At the r2SCAN+rVV10 level, a Cl atom (bonded to Al, and to 2 Mo of the surface) of intact adsorbed AlMe2Cl on O-covered Mo(110) (0.50 ML, threefold sites, 2×1) (coverage = 0.89/nm2) (remark: at best metastable, as a reacted form is lower) shows a d_Cl-Al of 2.43 Å, a min. Cl-Mo bond length (to surface) of 2.61 Å, a longest Cl–Mo bond length to the surface of 2.64 Å and a z − z(top heavy atom of the adsorbate-free surface) of 1.2 Å.
At the r2SCAN+rVV10 level, a Cl atom (bonded to Al and 2 Ni of the surface) of reacted SiCl4 (split into Cl3Si (on Al and Ni) and Cl (on Al and Ni)) on bare NiAl(110) (coverage 1.08 per nm²) (remark: other products may be lower) shows a d(Cl–Al_surf) of 2.30 Å, a min. Cl-Ni bond length (to surface) of 2.42 Å, a longest Cl–Ni bond length to the surface of 2.51 Å and a z − z(top heavy atom of the adsorbate-free surface) of 1.7 Å.
According to r2SCAN+rVV10, a Cl atom (in AlCl2; bonded to Al) of reacted AlCl3 (split into AlCl2 (on O and Zr) and Cl (on Zr)) on clean monoclinic ZrO$_{2}$($\bar{1}$11) slab (coverage = 0.75/nm2) (remark: other products may be lower) has a d_Cl-Al of 2.09 Å and a z − z(top heavy atom of the adsorbate-free surface) of 3.1 Å.
At the r2SCAN+rVV10 level, a Cl atom (in CH3AlCl; bonded to Al, and to Ru of the surface) of reacted AlMeCl2 (split into CH3AlCl (on Ru) and Cl (on Al and Ru)) on clean RuAl(110) (coverage = 1.00/nm2) (remark: other products may be lower) shows a d_Cl-Al of 2.26 Å, a d(Cl–Ru_surf) of 2.50 Å and a z − z(top heavy atom of the adsorbate-free surface) of 2.6 Å.
According to r2SCAN+rVV10, a Cl atom (bonded to Al) of intact adsorbed AlMe2Cl on amorphous SiO2 with 4.1 Si-CH3 per nm² (coverage 0.69 per nm²) (remark: one small patch, and a learned potential made the glass) has a d_Cl-Al of 2.17 Å and a z − z(top heavy atom of the adsorbate-free surface) of 1.4 Å.
At the r2SCAN+rVV10 level, a Cl atom (bonded to Al; accepting an H bond from O) of intact adsorbed AlMe2Cl on dimerized Si(100) (2×1) fully covered by OH/H pairs, one per dimer, with the OH groups in line along one side of the row (coverage = 0.85/nm2) shows a d_Cl-Al of 2.20 Å, a hydrogen-bond distance to the H of the donor O–H group of 2.25 Å and a z − z(top heavy atom of the adsorbate-free surface) of 1.4 Å.
According to r2SCAN+rVV10, a Cl atom (bonded to Al of the surface) of reacted HCl (split into Cl (on Al) and H (on O)) on bare, unpassivated (0001) surface of the α polymorph of Al$_{2}$O$_{3}$ (coverage = 0.73/nm2) (remark: other products may be lower) has a d(Cl–Al_surf) of 2.12 Å and a z − z(top heavy atom of the adsorbate-free surface) of 2.7 Å.
At the r2SCAN+rVV10 level, a Cl atom (bonded to Al of the surface) of reacted HCl (split into Cl (on Al) and H (on N)) on clean AlN(10$\bar{1}$0) (coverage = 1.08/nm2) (remark: other products may be lower) shows a d(Cl–Al_surf) of 2.14 Å and a z − z(top heavy atom of the adsorbate-free surface) of 2.2 Å.